DFT results

Calculations on rhombohedral Sn3TeSe5 (space group R3) (under biaxial strain of +1.5% in the (0001) plane) with DD-r²SCANH yield a theoretical minimum vertical band gap of 1.126 eV.
Calculations on tetragonal Cu2Sc2Ba3O5Se2 (space group I4/mmm) (in the Ba3Sc2Cu2O5S2 lattice) with HSE06 hybrid DFT (remark: without LO-TO splitting) yield a highest-frequency Γ mode without LO–TO splitting of 743 cm⁻¹.
Calculations on hexagonal RhLaAs (space group P63/mmc) with r2SCAN meta-GGA yield a DOS within ~0.2 eV of E_F of 0.937 states/eV per atom.
With DFT (PBEsol), we obtain for Ta3W2Co (space group P4/mmm) a B_0 of 254 GPa.
With r2SCAN meta-GGA, we obtain for SnSi3Ge4 (space group R3m) (remark: without LO-TO splitting) a highest-frequency Γ mode without LO–TO splitting of 404 cm⁻¹.
With HSE06 hybrid DFT, we obtain for 2H-WTe2 (space group P63/mmc) a theoretical minimum vertical band gap of 1.358 eV.
With DFT-LDA, we obtain for monoclinic MoBa3O6 (space group C2/m) (under biaxial strain of -1% in the (010) plane) a theoretical minimum vertical band gap of 2.346 eV.
Calculations on cubic PdTa3 (space group Pm-3n) with r²SCAN-L yield a cell volume per atom of 17.4 Å^3/atom.
Calculations on tetragonal TlIn2Hf (space group I-4m2) with PET-OMat-S (machine-learned potential) yield a heat of formation of 0.05 eV atom⁻¹.
With PET-OMat-S (machine-learned potential), we obtain for tetragonal Al5Ag3 (space group P4mm) a heat of formation of -0.03 eV atom⁻¹.
Calculations on hexagonal YFI2 (space group P63/mmc) (under biaxial strain of -1.5% in the (11-20) plane) with rVV10 yield a cell volume per atom of 27.8 Å^3/atom.
With N12, we obtain for monoclinic Sn2Cd2S3Se (space group Cm) a cell volume per atom of 24.7 Å^3/atom.